Calculated properties

When the reactant complex of the gas-phase reaction Zr(N(CH3)2)4 + SiH3OH → Zr(N(CH3)2)3(OSiH3) + HN(CH3)2 (singlet; second reactant: a molecular model of a lone silanol, in its smallest model; surface modeled: silica) is calculated with ωB97X-D3(BJ), the H-N distance (bond that the reaction forms) is 3.32 Å and the H-N Mayer bond order (bond that the reaction forms) is 0.00. We ran ωB97X-D3(BJ) on the gas-phase reaction HN(CH3)2 + cyclo[OSiH2OSiH2] → CH3N(CH3)SiH2OSiH2OH (second reactant: a molecular model of a siloxane ring of two Si; surface modeled: silica) and found that its H-N distance (broken bond, in the product) is 4.39 Å, its H-N Mayer bond order (broken bond, in the product) is 0.00, its H-O distance (new bond in the product) is 0.96 Å, its H-O Mayer bond order (new bond in the product) is 0.94, its Si-N distance (new bond in the product) is 1.70 Å and its Si-N Mayer bond order (new bond in the product) is 1.19. We ran ωB97X-D3(BJ) on an intermediate of the gas-phase addition WO2Cl2 + NH3 → W(NH2O)(OH)Cl2 (singlet, whose only reacting bonds are the old H-N and the new N-O) and found that its H-N distance (bond that the reaction breaks) is 1.03 Å, its H-N Mayer bond order (bond that the reaction breaks) is 0.93, its H-O distance (bond that the reaction forms) is 2.09 Å, its H-O Mayer bond order (bond that the reaction forms) is 0.04, its N-O distance (bond that the reaction forms) is 1.38 Å and its N-O Mayer bond order (bond that the reaction forms) is 1.08. When the reactant complex of the gas-phase reaction Si(CH3)3(N(CH3)2) + HOSiH2OSiH2OH → Si(CH3)3(OSiH2OSiH2OH) + HN(CH3)2 (singlet; second reactant: a molecular model of a pair of neighbouring silanols; surface modeled: silica) is calculated with ωB97X-D3(BJ), the H-N distance (bond that the reaction forms) is 1.72 Å and the H-N Mayer bond order (bond that the reaction forms) is 0.12. When the gas-phase reaction CoCp(CO) + SiH3NHSiH3 → CoH(N(SiH3)2)Cp(CO) (second reactant: a molecular model of an imide bridge; surface modeled: silicon nitride) is calculated with ωB97X-D3(BJ), the H-N distance (broken bond, in the product) is 2.37 Å, the H-N Mayer bond order (broken bond, in the product) is 0.00, the Co-H distance (new bond in the product) is 1.45 Å, the Co-H Mayer bond order (new bond in the product) is 0.83, the Co-N distance (new bond in the product) is 1.92 Å and the Co-N Mayer bond order (new bond in the product) is 0.74. When the transition state of the gas-phase reaction Ru(C2H5)Cp(CO) + SiH3NHSiH3 → RuH(N(SiH3)2)(C2H5)Cp(CO) (singlet path; second reactant: a molecular model of an imide bridge; surface modeled: silicon nitride) is calculated with ωB97X-D3(BJ), the H-N distance (breaking bond) is 1.55 Å, the H-N Mayer bond order (breaking bond) is 0.18, the Ru-H distance (forming bond) is 1.58 Å, the Ru-H Mayer bond order (forming bond) is 0.66, the Ru-N distance (forming bond) is 2.16 Å and the Ru-N Mayer bond order (forming bond) is 0.45. When the transition state of the gas-phase reaction Ru(tmm)(CO)2 + Si(NH2)(OSiH3)3 → RuH(NHSi(OSiH3)3)(tmm)(CO)2 (singlet path; second reactant: a molecular model of an amino group on oxide; surface modeled: silicon oxynitride; tmm: trimethylenemethane) is calculated with ωB97X-D3(BJ), the H-N distance (breaking bond) is 1.76 Å, the H-N Mayer bond order (breaking bond) is 0.13, the Ru-H distance (forming bond) is 1.59 Å, the Ru-H Mayer bond order (forming bond) is 0.61, the Ru-N distance (forming bond) is 2.13 Å and the Ru-N Mayer bond order (forming bond) is 0.54. When the reactant complex of the gas-phase reaction Hf(N(CH3)2)4 + Si(OH)(NH2)3 → Hf(OSi(NH2)3)(N(CH3)2)3 + HN(CH3)2 (singlet; second reactant: a molecular model of a silanol on nitride; surface modeled: silicon nitride) is calculated with ωB97X-D3(BJ), the H-N distance (bond that the reaction forms) is 1.81 Å and the H-N Mayer bond order (bond that the reaction forms) is 0.08. We ran ωB97X-D3(BJ) on the transition state of the gas-phase reaction RuO4 + Si(NH2)4 → RuO3(NHSi(NH2)3)(OH) (singlet path; second reactant: a molecular model of an amino group; surface modeled: silicon nitride) (remark: spin-contaminated) and found that its H-N distance (breaking bond) is 1.34 Å, its H-N Mayer bond order (breaking bond) is 0.37, its Ru-N distance (forming bond) is 2.18 Å, its Ru-N Mayer bond order (forming bond) is 0.64, its H-O distance (forming bond) is 1.16 Å and its H-O Mayer bond order (forming bond) is 0.57. We ran ωB97X-D3(BJ) on the transition state of the gas-phase reaction NH3 + cyclo[OSiH2OSiH2OSiH2] → NH2SiH2OSiH2OSiH2OH (singlet path; second reactant: a molecular model of a siloxane ring of three Si; surface modeled: silica) and found that its H-N distance (breaking bond) is 1.11 Å, its H-N Mayer bond order (breaking bond) is 0.76, its Si-O distance (breaking bond) is 2.39 Å, its Si-O Mayer bond order (breaking bond) is 0.28, its H-O distance (forming bond) is 1.43 Å and its H-O Mayer bond order (forming bond) is 0.23. When the gas-phase reaction MoO2Br2 + cyclo[NHSiH2NHSiH2] → MoO2(cyclo[NSiH2NHSiH2])Br + HBr (second reactant: a molecular model of a silazane ring of two Si; surface modeled: silicon nitride) is calculated with ωB97X-D3(BJ) (remark: a structure keeps a stray imaginary mode), the H-N distance (reacting bond in the second reactant) is 1.00 Å and the H-N Mayer bond order (reacting bond in the second reactant) is 0.96. When the transition state for NH3 + cyclo[NHSiH2NHSiH2] → NH2SiH2NHSiH2NH2 in the gas phase (singlet path; second reactant: a molecular model of a silazane ring of two Si; surface modeled: silicon nitride) is calculated with ωB97X-D3(BJ), the H-N distance (breaking bond) is 1.17 Å, the H-N Mayer bond order (breaking bond) is 0.65, the Si-N distance (breaking bond) is 2.18 Å, the Si-N Mayer bond order (breaking bond) is 0.49, the H-N distance (forming bond) is 1.46 Å and the H-N Mayer bond order (forming bond) is 0.31.